[r²SCAN+rVV10] one Al atom on free-standing monolayer 1H-MoS2 with two S vacancies, one in each face and as close as they can be, at 2% biaxial tension, at its deepest site: distance from the sheet's mid-plane = 1.56 Å, QTAIM charge of Al = 1.24 e, atomic moment of aluminum by Hirshfeld analysis = 0.09 μ_B, net magnetic moment (spin) = 1 μ_B, r_min(Al–Mo) = 2.46 Å
[HSE06 on r²SCAN geometries] amorphous InGaZnO4 (a-InGaZnO4), In atom (bonded to 5 O and 1 H; to 6 O without the defect; 2.18 Å from the defect) at an O vacancy holding one H (charge +1; as H on metal; the missing O was bonded to 3 In and 1 Ga; nearest metals In at 2.1 Å, In at 2.2 Å, Ga at 2.3 Å, In at 2.3 Å and Ga at 3.3 Å) (remark: such values missed their lab check, which had only other elements; a learned potential made the glass): ¹¹⁵In quadrupolar coupling constant C_Q = -121 MHz
[ωB97M-V//ωB97X-D3(BJ)] the gas-phase dissociative ionization e⁻ + Ta(NH2)5 → Ta(NH2)4⁺ + NH2 + 2 e⁻ (remark: not checked against measurements): thermochemical onset at 0 K = 8.57 eV
[HISS] an O vacancy in amorphous Ga2O3, 180-atom sample no. 4 (remark: a learned potential made the glass; not checked against measurements; corrected for the glass's own relaxation): energy separation EC − ET for the +2/0 transition between the lowest-energy sites of the two charge states = 0.56 eV
[ωB97M(2)//PBE0-D3(BJ)] the gas-phase reaction Ta(NtBu)H(NEt2)2 → Ta(NtBu)(NEt2) + HNEt2 (remark: not checked against measurements): ΔH(298 K) of reaction = 339.4 kJ/mol
[r²SCAN+rVV10] GaN(000-1)-(2×2)-Ga_ad, clean surface, neutral Be atom on Ga's site, 1.05 nm² cell (remark: this method missed its lab check; may include the trapping of the dopant's carrier; the polar slab has an unscreened field): segregation energy from the sixth atomic layer to an adatom's place (negative if favourable) = -1.76 eV, segregation energy from the sixth atomic layer to the second atomic layer, negative if favourable = -1.20 eV, energy change on moving the atom from the sixth to the fourth layer = -0.44 eV
[rev-vdW-DF2] CHCCCH adsorbed on the Mo (110) facet (remark: this method missed its lab check on binding energies): Gibbs free energy change on adsorption (harmonic) at 200 °C and 10 Pa = -4.47 eV, Gibbs free energy change on adsorption (harmonic) at 300 °C and 10 Pa = -4.18 eV, Gibbs free energy change on adsorption (harmonic) at 400 °C and 10 Pa = -3.89 eV
[hybrid DFT (HSE06)] O-vacancy complex with 2 N in place of 2 neighboring O, near the interface between amorphous Al2O3 and the amorphous InGaZnO4 beneath it, 2.4 Å into the amorphous InGaZnO4 from interface 1 (remark: one site in one model; one charge is only metastable; the glass itself may hold the carrier; a nearby site is lower; a lower state of another sort isn't counted; the defect moves or rebonds away from this site; includes a wider rearrangement of the stack; this method missed its lab check): +2/+1 trap level above the valence band edge of amorphous InGaZnO4 = 3.49 eV
[r²SCAN+rVV10] I-covered Cu(111) at a coverage of 13.7 I atoms/nm², starting from the clean surface, 0.66 nm² cell (remark: a rebuilt layer, which a real surface needn't reach; from a provisional projection; r2SCAN+rVV10's magnetism here may be an artefact): initial-state average ICOHP of the back bonds to Cu left unbroken, for surface Cu that gains 1 added I neighbors = -0.84 eV, mean ICOHP of the intact Cu–Cu back bonds after modification, for surface Cu bonded to 1 added I = -0.85 eV
[PBEsol ΔSCF on r²SCAN+rVV10 geometries] bare (0001)-oriented cobalt surface, surface Co atom (bonded to 9 Co, and to C of the adsorbate; level with the adsorbate-free surface's top heavy atom) beside reacted thiophene (rearranged), coverage 1.19 per nm² (remark: its lab check passed, but had no case like this; other products may be lower; about the mean of a spin-split line): Co 2p3/2 relative binding energy (substrate line set to zero) = -0.04 eV
[r²SCAN+rVV10] EtI adsorbed on 4H-SiC(0001), with one OH on each top Si atom, coverage 1.02 per nm², intact (remark: an idealized termination): deformation energy of the surface = 0.02 eV, ΔE_def of the adsorbate = 0.00 eV, interaction energy of the deformed adsorbate and surface = -0.39 eV, Ec^nl contribution to E_ads = -0.25 eV
[PBE0-D3(BJ)/SMD//B3LYP-D4 with no outer waters] reaction [Ni(H2O)6]²⁺ + C9H6NO⁻ ⇌ [Ni(C9H6NO)(H2O)4]⁺ + 2 H2O in aqueous solution, ligand, in any protonation state: 8-hydroxyquinolinate (remark: the same calculation in ωB97M-V/SMD missed its lab check; the method's mean absolute error on like measurements is 8.8 log units): log K for binding at 25 °C = 18.9
[r²SCAN+rVV10] a-Al2O3 with a surface OH coverage of 7.2 per nm², reaction O-H* + MoCl5 → O-MoCl4* + HCl at a full inhibitor layer of pyrrole (bound by pyrrole + OH* → C4H4N* + H2O; 2.7 per nm²), less one molecule per cell,, 1.11 nm² cell (remark: an unconfirmed saddle; one patch of a glass that a learned potential made; the slab has a lower form): Bader partial charge on the reacting O atom in the transition-state structure = -1.32 e, Bader partial charge on the reacting H atom in the transition-state structure = 0.46 e, Bader partial charge on the reacting Mo atom in the transition-state structure = 2.07 e, Bader partial charge on the reacting Cl atom in the transition-state structure = -0.47 e
[HSE06-D3(BJ)//r²SCAN+rVV10 with a CCSD(T) cluster correction] H/Ge(110) at a coverage of one H on every top-layer Ge atom, etch step (*Ge)(*GeH)2GeH + H2(g) → (*Ge)(*GeH)GeH2 + *GeH2 (H2 breaking the Ge-Ge chain bond), 1.36 nm² cell (remark: r2SCAN+rVV10 missed its lab check on barriers): energy barrier from the adsorbed reactants to the transition state = 3.16 eV, energy of the transition state with respect to the infinitely separated reactants = 3.12 eV, energy barrier for the reverse reaction = 2.21 eV
[transition-state theory on optB88-vdW//r²SCAN+rVV10] amorphous Ta2O5 with 4.7 OH per nm², MoCl5 adsorbed on a full inhibitor layer of butanethiol (bound by BuSH + OH* → C4H9S* + H2O; 3.1 per nm²), 1.27 nm² cell, gas at 10 Pa (remark: not checked against measurements; one patch of a glass that a learned potential made; other bonds change too; the slab has a lower form; with estimated vibrations): log10 θ_mol,eq (fractional, non-reactive) at 400 °C = -2.8
[r²SCAN+rVV10] otherwise H-passivated (110) surface of Si, band of the Si-H stretch of SiH bonded to Ge and two Si (one mode per cell) at the reacting site after the step SiH2Cl2(g) → SiHCl2* + H* (at two bonded surface atoms (bare Ge and bare Ge)), 1.3 nm² cell (remark: the product may have lower forms): ν̃_harm = 2161 1/cm, Morse-corrected vibrational frequency = 2082 1/cm, vibrational wavenumber in the harmonic approximation with hydrogen exchanged for deuterium = 1554 1/cm
[DFT (r2SCAN)] paratellurite (TeO2), tin substitutional on tellurium: d_min(Sn–O), q = 0 = 1.96 Å, Δr(Sn) from the lattice site, q = 0 = 0.33 Å, d_min(Sn–O), q = -1 = 2.02 Å, Δr(Sn) from the lattice site, q = -1 = 0.01 Å, d_min(Sn–O), q = -2 = 2.14 Å, Δr(Sn) from the lattice site, q = -2 = 0.23 Å
[r²SCAN+rVV10] Sc-doped polar orthorhombic Hf0.5Zr0.5O2 (Pca2₁) with Sc on 6.25% of cation sites and charge-compensating vacancies on 1.56% of O sites, clamped to the polar phase's (111) plane at -3% biaxial strain, in its own lowest orientation, one quasi-random Hf15Zr15Sc2O63 cell (remark: not checked against measurements): energy difference from the polar Pca2_1 film, E − E_film(Pca2_1) = -1.5 meV per formula unit
[DFT (LDA)] 5-layer stack of MoS2 in AbA BcB CaC BcB CaC stacking, sites lettered from the bottom, anions in capitals (remark: not checked against measurements; the LDA lacks long-range dispersion): interlayer adhesion energy per interface = 12.59 meV Å⁻²
[DFT (r2SCAN)] AlN (space group P6_3mc, hexagonal), wurtzite structure, in hydrostatic tension: lowest phonon frequency on a small supercell's q-grid at mean linear strain ε = 12% (zone-centre acoustic modes omitted, negative for an unstable mode) = 4.68 THz
[ωB97X-D3(BJ)] gaseous ZnBrI⁻, doublet, anion of: bromoiodozinc: harmonic wave number ν̃ of vibration 1 of 3 in order of increasing energy = 56 1/cm, harmonic wave number ν̃ of vibration 2 of 3 in order of increasing energy = 175 1/cm, harmonic wave number ν̃ of vibration 3 of 3 in order of increasing energy = 227 1/cm
[B2GP-PLYP-D3(BJ)//ωB97X-D3(BJ)] the gas-phase dissociative electron attachment e⁻ + WO(OMe) → W(OMe) + O⁻ (remark: not checked against measurements; a ground state's spin is unsure): thermochemical onset at 0 K = 6.46 eV
[CCSD(T)//ωB97X-D3(BJ)] the gas-phase ion-pair formation e⁻ + MoSF4 → MoSF3⁺ + F⁻ + e⁻ (remark: not checked against measurements; some of this molecule's thresholds have a large triples correction): thermochemical onset at 0 K = 9.60 eV
[PW6B95-D3(BJ)//ωB97X-D3(BJ)] gas-phase abstraction Ru(C2H5)Cp(CO)2 + CH3 → Ru(C2H4)Cp(CO)2 + CH4 (remark: the same calculation in ωB97M-V missed its lab check on activation energies): enthalpic barrier at 298 K from infinitely separated reactants along the doublet reaction path = 30.3 kJ/mol